With r2SCAN+rVV10, we obtain for the reaction Si-H + CH3OH → Si-OCH3 + H2 of one molecule with one Si-H bond in amorphous SiCN:H dielectric whose H atomic fraction is 39% (represented by Si36N22C28H54) (at one 1.49 Å bond picked for a low transition state, with the attacked Si bonded to 1 H, 2 N and 1 C, and the leaving H to 1 Si) (remark: not checked against measurements; the glass is a bond-switching model) an energy of the molecule beside the bond before it reacts (relative to the free gas and the empty glass) of -0.59 eV.
Calculations on the reaction Si-O + HF → Si-F + H-O of one molecule with one Si-O bond in porous OSG (SiCOH) with CH3/Si = 2/3 (Si27C18O45H54 cell) (at one 1.62 Å bond picked as typical, with the attacked Si bonded to 3 O and 1 C, and the leaving O to 2 Si at an angle of 141° to the bond) with r2SCAN on r2SCAN+rVV10 geometries (remark: not checked against measurements; the glass is a bond-switching model) yield an energy of the molecule beside the bond before it reacts (relative to the free gas and the empty glass) of -0.36 eV.
Calculations on the reaction Si-N + H2 → Si-H + H-N of one molecule with one Si-N bond in amorphous Si40O40N18C10H14 cell representing SiOCN with 11 at.% H (at one 1.71 Å bond picked as typical, with the attacked Si bonded to 1 O and 3 N, and the leaving N to 3 Si at angles of 117° and 135° to the bond) with PBE0-D3(BJ) on r2SCAN+rVV10 geometries (remark: not checked against measurements; the glass is a bond-switching model) yield an energy of the molecule beside the bond before it reacts (relative to the free gas and the empty glass) of 1.39 eV.
With PBE0-D3(BJ) on r2SCAN+rVV10 geometries, we obtain for the reaction Si-H + H2O → Si-OH + H2 of one molecule with one Si-H bond in hydrogenated amorphous SiC with 42 atomic percent hydrogen (simulated as Si40C44H60) (at one 1.48 Å bond picked as typical, with the attacked Si bonded to H at 1.48, C at 1.85, C at 1.87 and C at 1.89 Å, and the leaving H to 1 Si) (remark: not checked against measurements; the glass is a bond-switching model) an energy of the molecule beside the bond before it reacts (relative to the free gas and the empty glass) of -0.31 eV.
Calculations on the reaction Si-H + HF → Si-F + H2 of one molecule with one Si-H bond in Si52N56H16 model of Si-rich a-SiN:H with 13% hydrogen content (at one 1.49 Å bond picked for a low product, with the attacked Si bonded to 1 H and 3 N, and the leaving H to 1 Si) with r2SCAN+rVV10 (remark: not checked against measurements; the glass is a bond-switching model) yield an energy of the molecule beside the bond before it reacts (relative to the free gas and the empty glass) of -0.24 eV.
With r2SCAN+rVV10, we obtain for the reaction B-O + HCl → B-Cl + H-O of one molecule with one B-O bond in B/P co-doped amorphous silica (3 B and 2 P per 14 Si, Si28B6P4O75 supercell) (at one 1.37 Å bond picked for a low transition state, with the attacked B bonded to 3 O, and the leaving O to 1 B and 1 Si at an angle of 127° to the bond) (remark: not checked against measurements; the glass is a bond-switching model) an energy of the molecule beside the bond before it reacts (relative to the free gas and the empty glass) of -0.25 eV.
With r2SCAN+rVV10, we obtain for the reaction Si-C + H2O → Si-OH + H-C of one molecule with one Si-C bond in amorphous Si28B24N54C8H10 cell representing SiBCN with 8 at.% H (at one 2.01 Å bond picked as typical, with the attacked Si bonded to 2 N and 2 C, and the leaving C to 4 Si at angles of 91°, 115° and 117° to the bond) (remark: not checked against measurements; the glass is a bond-switching model; this glass's gap and easiest reactions may be those of defects) an energy of the molecule beside the bond before it reacts (relative to the free gas and the empty glass) of 3.79 eV.